DFT results

Formula & System & Functional & Remark & Result \\
\hline
substrate-free Hf$_{0.5}$Zr$_{0.5}$O$_2$ film 8 cation layers thick, cut parallel to the (001) plane of the tetragonal P42/nmc crystal & indexed with a = 3.6 Å, b = 3.6 Å, c = 5.2 Å, alternating Hf/Zr layers, coverage of 2 H$_2$O per 26 Å² surface cell on each side & r²SCAN+rVV10 & not checked against measurements; it may have no barrier to the lower form; sensitive to the arrangement of H; only metastable & Δd_1,2/d$_{bulk}$ (cation layers counted from the higher-vacuum-level face) -1.4 %; Δd_2,3/d$_{bulk}$ (cation layers counted from the higher-vacuum-level face) -1.4 %; Δd_3,4/d$_{bulk}$ (cation layers counted from the higher-vacuum-level face) -0.7 %; Δd_4,5/d$_{bulk}$ (cation layers counted from the higher-vacuum-level face) -0.4 %; Δd_5,6/d$_{bulk}$ (cation layers counted from the higher-vacuum-level face) -0.2 %; Δd_6,7/d$_{bulk}$ (cation layers counted from the higher-vacuum-level face) 0.0 % \\
a free-standing (001) film of 6 cation layers cut from tetragonal (P42/nmc) ZrO2 & indexed on a 3.6 × 3.6 × 5.2 Å cell, with 1 NH3 taken up on each face per 26 Å² cell & r²SCAN+rVV10 & not checked against measurements; the film left that phase as it relaxed, and what it became depends on the search & Δd_1,2/d$_{bulk}$ (cation layers counted from the surface, average of both surfaces) 3.5 %; Δd_2,3/d$_{bulk}$ (cation layers counted from the surface, average of both surfaces) 3.4 %; Δd_3,4/d$_{bulk}$ (cation layers counted from the surface, average of both surfaces) 3.2 % \\